Relaxed structures from a DFT study of Ga on In's site next to N on O's site in In2O3 (Ia-3)

They can include metastable forms, forms that only their symmetry keeps from distorting, and reference structures, such as a clean host or a free molecule. Many lattices were held, and may come from another functional. Learned potentials proposed many of the starting structures, and made any amorphous part.

A supercell with the defect (1 Ga, 31 In, 1 N and 47 O atoms, charge +3, net moment 2 μB), relaxed in r2SCAN:
80
Lattice="0 10.157 0 0 0 -10.157 -10.157 0 0" pbc="T T T"
In -0.021 0.011 -10.109
In -4.985 0.054 -10.051
In -2.515 2.235 -10.122
In -5.089 5.128 -10.127
In -0.017 5.054 -10.138
In -7.687 7.896 -10.065
O -6.5 1.341 -9.168
O -3.664 3.762 -9.186
O -8.758 6.373 -9.174
O -1.455 8.825 -9.218
O -6.08 8.757 -8.924
O -0.967 1.432 -8.806
O -9.185 3.622 -8.823
O -4.125 6.533 -8.836
O -3.722 1.017 -8.664
O -6.431 4.122 -8.738
O -1.36 6.049 -8.74
O -8.847 9.167 -8.709
In -5.094 2.577 -7.944
In -0.042 7.585 -7.948
In -7.302 -0.001 -7.614
In -2.164 0.005 -7.616
In -7.972 5.073 -7.612
In -2.885 5.079 -7.62
In -0.024 2.561 -7.275
In -5.097 7.586 -7.298
O -3.709 9.13 -6.592
O -8.829 0.981 -6.496
O -1.345 4.113 -6.503
O -6.431 6.042 -6.506
O -4.114 3.629 -6.409
O -9.183 6.529 -6.405
O -0.962 8.73 -6.42
O -6.066 1.412 -6.325
O -3.662 6.4 -6.061
O -6.486 8.825 -6.067
O -1.423 1.329 -6.017
O -8.743 3.766 -6.047
In -4.939 10.134 -5.22
In -7.667 2.244 -5.14
In -2.525 2.887 -5.084
In -5.086 5.037 -5.122
In -0.006 5.095 -5.093
In -7.615 7.293 -5.072
In -2.51 7.918 -5.115
In 0 10.137 -5.101
O -3.729 1.367 -4.092
O -1.413 6.41 -4.108
O -6.462 3.559 -4.042
O -8.713 8.879 -4.013
O -0.926 3.624 -3.75
O -6.039 6.418 -3.772
O -4.084 8.729 -3.798
O -9.039 1.362 -3.681
O -3.682 4.167 -3.676
O -8.799 6.06 -3.661
O -1.318 9.189 -3.642
O -6.136 0.583 -3.183
In -0.002 7.582 -2.886
In -4.914 2.7 -2.776
In -2.876 0.008 -2.549
In -7.289 5.077 -2.543
In -2.135 5.079 -2.537
Ga -8.492 10.122 -2.495
In -4.949 7.488 -2.322
N -6.459 9.917 -2.294
In -10.15 2.556 -2.189
O -1.324 0.961 -1.43
O -8.799 4.089 -1.415
O -3.7 6.018 -1.421
O -4.087 1.442 -1.297
O -6.036 3.746 -1.317
O -0.945 6.527 -1.323
O -9.099 8.749 -1.339
O -6.48 6.623 -1.05
O -8.722 1.259 -1.022
O -1.413 3.738 -0.974
O -3.808 8.817 -1.017
In -7.619 2.871 -0.005
In -2.554 7.283 -0.005

A supercell with the defect (1 Ga, 31 In, 1 N and 47 O atoms, charge +3, net moment 2 μB), relaxed in HSE06:
80
Lattice="0 10.157 0 0 0 -10.157 -10.157 0 0" pbc="T T T"
In -0.028 0.015 -10.105
In -2.515 2.241 -10.123
In -5.084 5.126 -10.124
In -0.015 5.056 -10.138
In -7.693 7.895 -10.063
In -4.973 0.059 -10.036
O -6.496 1.344 -9.163
O -3.661 3.765 -9.175
O -8.76 6.375 -9.167
O -1.459 8.827 -9.211
O -6.089 8.766 -8.929
O -0.978 1.434 -8.806
O -9.179 3.625 -8.824
O -4.121 6.535 -8.837
O -3.722 1.026 -8.657
O -6.428 4.117 -8.739
O -1.357 6.056 -8.741
O -8.851 9.163 -8.711
In -5.093 2.58 -7.938
In -0.042 7.585 -7.943
In -7.305 0 -7.614
In -2.166 0.005 -7.615
In -7.967 5.075 -7.614
In -2.877 5.079 -7.619
In -0.023 2.56 -7.279
In -5.095 7.586 -7.302
O -3.709 9.129 -6.591
O -8.832 0.986 -6.496
O -1.342 4.105 -6.501
O -6.426 6.046 -6.505
O -4.108 3.629 -6.406
O -9.176 6.527 -6.405
O -0.972 8.726 -6.42
O -6.073 1.404 -6.321
O -8.743 3.766 -6.056
O -3.658 6.4 -6.07
O -6.482 8.821 -6.076
O -1.423 1.327 -6.024
In -4.932 10.13 -5.226
In -7.672 2.248 -5.144
In -2.522 2.882 -5.084
In -5.079 5.039 -5.123
In -0.002 5.093 -5.094
In -7.612 7.292 -5.074
In -2.51 7.914 -5.112
In -0.007 10.134 -5.105
O -3.731 1.363 -4.087
O -1.408 6.406 -4.106
O -6.454 3.55 -4.043
O -8.73 8.871 -4.02
O -6.04 6.41 -3.769
O -4.079 8.722 -3.797
O -9.042 1.353 -3.684
O -0.927 3.622 -3.75
O -3.677 4.163 -3.677
O -8.796 6.062 -3.663
O -1.323 9.183 -3.641
O -6.13 0.57 -3.179
In -0.005 7.579 -2.889
In -4.909 2.708 -2.774
In -2.878 0.009 -2.548
In -7.288 5.077 -2.543
In -2.132 5.08 -2.537
Ga -8.513 10.121 -2.497
In -4.943 7.479 -2.32
N -6.479 9.923 -2.307
In -10.152 2.557 -2.187
O -1.33 0.967 -1.43
O -8.796 4.086 -1.413
O -3.695 6.023 -1.418
O -4.084 1.45 -1.293
O -6.037 3.756 -1.319
O -0.949 6.526 -1.325
O -9.106 8.755 -1.339
O -8.74 1.264 -1.023
O -1.409 3.742 -0.978
O -6.476 6.63 -1.048
O -3.815 8.823 -1.018
In -7.618 2.871 -0.005
In -2.551 7.284 -0.004

A supercell with the defect (1 Ga, 31 In, 1 N and 47 O atoms, charge +3, net moment 2 μB), relaxed in PBEsol:
80
Lattice="0 10.157 0 0 0 -10.157 -10.157 0 0" pbc="T T T"
In -0.024 0.01 -10.108
In -4.993 0.059 -10.06
In -2.517 2.234 -10.122
In -5.091 5.128 -10.128
In -0.019 5.052 -10.138
In -7.691 7.895 -10.061
O -6.501 1.344 -9.165
O -3.669 3.762 -9.184
O -8.766 6.374 -9.168
O -1.454 8.822 -9.213
O -6.085 8.762 -8.924
O -0.973 1.431 -8.805
O -9.184 3.624 -8.821
O -4.124 6.532 -8.835
O -3.726 1.017 -8.668
O -6.433 4.12 -8.74
O -1.364 6.05 -8.745
O -8.849 9.166 -8.708
In -5.094 2.577 -7.945
In -0.045 7.584 -7.947
In -2.165 0.005 -7.617
In -7.974 5.073 -7.612
In -2.887 5.079 -7.621
In -7.301 10.155 -7.613
In -0.024 2.559 -7.273
In -5.098 7.588 -7.3
O -3.707 9.129 -6.592
O -8.829 0.982 -6.493
O -1.346 4.112 -6.501
O -6.432 6.045 -6.503
O -4.111 3.63 -6.41
O -9.18 6.526 -6.406
O -0.966 8.731 -6.42
O -6.069 1.41 -6.326
O -3.666 6.403 -6.065
O -6.482 8.823 -6.069
O -1.419 1.329 -6.018
O -8.747 3.763 -6.05
In -4.934 10.135 -5.224
In -7.668 2.243 -5.138
In -2.522 2.887 -5.085
In -5.086 5.04 -5.122
In -0.005 5.094 -5.092
In -7.614 7.292 -5.072
In -2.51 7.919 -5.113
In -10.155 10.135 -5.098
O -3.726 1.369 -4.091
O -1.411 6.409 -4.107
O -6.455 3.559 -4.044
O -8.714 8.871 -4.015
O -6.044 6.418 -3.768
O -4.079 8.732 -3.797
O -9.03 1.351 -3.677
O -0.926 3.623 -3.748
O -3.68 4.17 -3.682
O -8.799 6.058 -3.663
O -1.32 9.185 -3.643
O -6.098 0.573 -3.166
In -0.003 7.58 -2.888
In -4.908 2.706 -2.778
In -2.876 0.008 -2.55
In -7.289 5.076 -2.542
In -2.135 5.081 -2.536
Ga -8.479 10.112 -2.487
In -4.962 7.501 -2.315
N -6.463 9.916 -2.286
In -10.15 2.549 -2.189
O -1.326 0.962 -1.427
O -8.8 4.085 -1.412
O -3.705 6.025 -1.423
O -4.08 1.445 -1.301
O -6.04 3.745 -1.319
O -0.949 6.524 -1.324
O -9.106 8.745 -1.335
O -8.726 1.258 -1.018
O -1.412 3.736 -0.978
O -6.482 6.618 -1.044
O -3.806 8.821 -1.015
In -7.621 2.872 -0.004
In -2.555 7.283 -0.007

A supercell with the defect (1 Ga, 31 In, 1 N and 47 O atoms, charge +3, net moment 2 μB), relaxed in RPBE:
80
Lattice="0 10.157 0 0 0 -10.157 -10.157 0 0" pbc="T T T"
In -0.018 0.012 -10.111
In -5 0.052 -10.065
In -2.518 2.233 -10.119
In -5.097 5.136 -10.129
In -0.021 5.051 -10.14
In -7.687 7.902 -10.067
O -6.513 1.335 -9.172
O -3.664 3.769 -9.193
O -8.753 6.369 -9.18
O -1.464 8.831 -9.223
O -6.079 8.748 -8.927
O -0.966 1.442 -8.809
O -9.189 3.612 -8.827
O -4.128 6.547 -8.841
O -3.734 1.012 -8.658
O -6.431 4.125 -8.732
O -1.36 6.046 -8.737
O -8.852 9.171 -8.7
In -5.097 2.576 -7.951
In -0.046 7.585 -7.955
In -7.3 0 -7.613
In -2.163 0.007 -7.618
In -7.978 5.074 -7.614
In -2.892 5.08 -7.623
In -0.025 2.561 -7.268
In -5.101 7.59 -7.298
O -3.713 9.133 -6.603
O -8.834 0.981 -6.504
O -1.343 4.119 -6.514
O -6.43 6.042 -6.516
O -4.116 3.618 -6.408
O -9.185 6.541 -6.403
O -0.958 8.724 -6.416
O -6.064 1.425 -6.322
O -3.66 6.398 -6.059
O -6.493 8.835 -6.062
O -1.432 1.323 -6.009
O -8.734 3.772 -6.042
In -4.939 10.141 -5.222
In -7.665 2.24 -5.134
In -2.526 2.891 -5.085
In -5.093 5.037 -5.125
In -0.008 5.097 -5.095
In -7.615 7.293 -5.074
In -2.511 7.921 -5.117
In -10.15 10.137 -5.096
O -3.726 1.368 -4.09
O -1.422 6.408 -4.111
O -6.463 3.564 -4.041
O -8.686 8.882 -4.019
O -0.921 3.612 -3.759
O -6.043 6.432 -3.777
O -4.081 8.728 -3.804
O -9.03 1.365 -3.68
O -3.685 4.179 -3.677
O -8.806 6.055 -3.655
O -1.309 9.191 -3.633
O -6.127 0.555 -3.136
In -0.001 7.582 -2.889
In -4.911 2.705 -2.775
In -2.873 0.009 -2.549
In -7.289 5.077 -2.544
In -2.134 5.082 -2.537
Ga -8.468 10.112 -2.489
In -4.968 7.51 -2.317
In -10.148 2.549 -2.193
N -6.429 9.871 -2.242
O -1.314 0.958 -1.438
O -8.808 4.091 -1.425
O -3.713 6.019 -1.434
O -4.082 1.451 -1.294
O -6.041 3.732 -1.312
O -0.944 6.536 -1.318
O -9.107 8.733 -1.334
O -8.697 1.25 -1.016
O -1.424 3.738 -0.978
O -6.491 6.614 -1.049
O -3.794 8.822 -1.014
In -7.621 2.872 -0.007
In -2.556 7.284 -0.012
